Computed values

Q: What does DFT (r2SCAN) give for Pb2SnTeSe2 (space group Cm)?
A: The V/N is 31.0 Å3/atom.

Q: What does GFN1-xTB (tight binding) give for B8As3P5 (space group Cm)?
A: The V/N is 12.4 Å3/atom.

Task: estimate the DFT-PBEsol result for the (11-20) surface of Mg2Pd3Sn (space group P-3m1) (11.3 Å film).
Answer: γ_surf 1.13 J m-2

Q: What does hybrid DFT (HSE06) give for a (112̄0) slab of Ti₂AlC (space group R3m, #160) (thickness t = 6.1 Å) (remark: doubtful: it includes the strain energy of another functional's geometry)?
A: The γ_surf is 2.60 J m-2.

Task: estimate the PBEsol+SOC result for Co₃PtAl₄ (space group R3, #146).
Answer: mean density of states in a window of roughly ±0.4 eV centred on EF 0.807 states/eV per atom, highest spin magnetic moment among all atomic sites 0.295 μB and maximum absolute local orbital moment 0.014 μB

Task: estimate the DFT (r2SCAN) result for Hf2Si (space group P-62m).
Answer: mean density of states in a window of roughly ±0.2 eV centred on EF 0.375 states/eV per atom

Task: estimate the MACE-MPA-0 (machine-learned potential) result for Co₈Ga₇Ni (space group Cmmm, #65) (mid pair).
Answer: binding energy Eb of the defect pair (negative for attraction) 0.069 eV

Task: estimate the hybrid DFT (HSE06) result for SrMnP (space group P4/nmm, #129).
Answer: mean density of states in a window of roughly ±0.4 eV centred on EF 0.357 states/eV per atom, degree of spin polarisation around EF -30.38 % and highest spin magnetic moment among all atomic sites 2.333 μB

Q: What does hybrid DFT (HSE06) give for a (112̄0) slab of SrVZnF₆ (space group P312, #149) (thickness t = 8.1 Å)?
A: The average distance from each atom to its closest neighbor is 2.048 Å, the z_max − z_min of the slab's atomic positions is 7.314 Å and the shortest nearest-neighbor distance is 1.912 Å.

Task: estimate the rMS-RPBEl result for Sr₈S₂TeSe₅ (space group Immm, #71) (remark: doubtful: it includes the strain energy of another functional's geometry).
Answer: E_mix (ref. Sr₄SSe₃ and Sr₄STe₃, both Cmmm) 5.409 meV atom⁻¹

Q: What does DFT (r2SCAN) give for a (010) slab of TaPt₂Se₃Te₃ (space group Cm, #8) (thickness t = 5.8 Å)?
A: The average distance from each atom to its closest neighbor is 2.502 Å, the z_max − z_min of the slab's atomic positions is 4.466 Å and the shortest nearest-neighbor distance is 2.394 Å.

Q: What does EAM (force field) give for Ti₅Mo₃ (space group P4/mmm, #123)?
A: The min. optical phonon freq. at Γ (imag. as negative) is 88.39 1/cm.

Q: What does vdW-DF2 give for a (110) slab of MnRhSb (space group F4̄3m, #216) (thickness t = 8.5 Å)?
A: The work function Φ is 4.76 eV.

Task: estimate the hybrid DFT (HSE06) result for a Mg-on-Be substitution (site 2 of 2) in Be₂SnSiAs₄ (space group I4̄, #82) (substitution level 1/10).
Answer: computed width of the largest electronic gap close to EF 1.444 eV and computed energy gap between occupied and unoccupied states 1.444 eV

Q: What does DFT-PBEsol give for a Ni-on-Zn substitution in zinc silicate-II (substitution level 1/8)?
A: The substitutional energy is 2.55 eV.

Task: estimate the DFT (r2SCAN) result for a (110) slab of PdSn (space group Pnma, #62) (thickness t = 8.3 Å).
Answer: γ_surf 1.16 J m-2

Task: estimate the DFT-PBEsol result for a (100) slab of SrAu₂SnSe₄ (space group I222, #23) (thickness t = 10.2 Å).
Answer: work function Φ 5.57 eV

Task: estimate the r2SCAN+rVV10 result for a neutral Zn-on-In antisite in YInZnS3 (space group Cmcm) (36-atom cell).
Answer: net spin magnetization integrated over the cell 1 μB and highest spin magnetic moment among all atomic sites 0.450 μB

Q: What does TM give for a (112̄0) slab of Co₂AgCu (space group R3m, #160) (thickness t = 7.8 Å) (remark: doubtful: it includes the strain energy of another functional's geometry)?
A: The γ_surf is 1.94 J m-2.

Q: What does hybrid DFT (HSE06) give for a neutral missing S atom (site 1 of 3) in BaMgSiS₄ (space group P2₁/m, #11) (28-atom supercell)?
A: The computed width of the largest electronic gap close to EF is 3.287 eV and the computed energy gap between occupied and unoccupied states is 3.287 eV.

Q: What does DFT-PBEsol give for the (010) surface of RuNi5Al6 (space group Cmmm) (12.3 Å film)?
A: The γ_surf is 1.86 J m-2.

Q: What does DFT (r2SCAN) give for antiperovskite Ni₃ZnC?
A: The mean density of states in a window of roughly ±0.4 eV centred on EF is 0.680 states/eV per atom.

Task: estimate the r2SCAN+rVV10 result for NaBa2Sr2Ta3O12 (space group Fmmm) (remark: doubtful).
Answer: hole eff. mass (directional harmonic avg.) 1.109 m_e

Q: What does DFT-PBEsol give for a neutral missing Sr atom in Sr₂TiAlO₆ (space group Fm3̄m, #225) (40-atom supercell)?
A: The mean density of states in a window of roughly ±0.4 eV centred on EF is 0.649 states/eV per atom.